Fe₃Pt₂ in I4/mmm / r2SCAN / σ_abs/V for a small spherical nanoparticle in water at λ = 400–700 nm: 13 μm²/μm³ / σ_abs/V for a small spherical nanoparticle in water at λ = 700–1350 nm: 4.8 μm²/μm³
Ba₂CoNbO₆ in I4/mmm / r²SCAN+U / Bader volume averaged over Ba sites: 20.9 Å3 / Bader volume averaged over Co sites: 7.9 Å3 / Bader volume averaged over Nb sites: 8.8 Å3 / Bader volume averaged over O sites: 12.4 Å3
Ba₆P₂I₃Br in C2/m / r²SCAN+rVV10 / Fermi-level DOS projected onto Ba 5d orbitals (per eV per Ba atom): 0.73 / Fermi-level DOS projected onto P 3p orbitals (per eV per P atom): 0.051 / Fermi-level DOS projected onto I 5p orbitals (per eV per I atom): 0.032 / Fermi-level DOS projected onto Br 4p orbitals (per eV per Br atom): 0.020
CuPdGaO₄ in Imma / r²SCAN+U / number of electrons in occupied 4p states per Ga atom: 0.7 / normalized first moment of the occupied Ga 4p projected density of states about the VBM: -5.21 eV / number of electrons in occupied 2p states per O atom: 4.9 / normalized first moment of the occupied O 2p projected density of states about the VBM: -4.35 eV
CsEuAg₂Te₄ in P4mm / r²SCAN+rVV10 / Fermi-level DOS projected onto Ag 4d orbitals (per eV per Ag atom): 0.033 / Fermi-level DOS projected onto Eu 5d orbitals (per eV per Eu atom): 0.046 / Fermi-level DOS projected onto Eu 4f orbitals (per eV per Eu atom): 2.29 / Fermi-level DOS projected onto Te 5s orbitals (per eV per Te atom): 0.008 / Fermi-level DOS projected onto Te 5p orbitals (per eV per Te atom): 0.19
BaCuCrF₇ in Cc / r²SCAN+U / mean atomic volume: 13 Å3/atom
Pb₂VO₂F₅ in P-1 / r2SCAN / electron effective mass at 16° from the normal to the ac plane: 3.3 m0 / me* (13° from [101]): 7.9 m0 / electron effective mass in a direction tilted 17 degrees from the a axis: 20 m0
LaIrSi₃ in I4mm / r2SCAN / ρλ along the worst axis: 20.0 ×10⁻¹⁶ Ω m²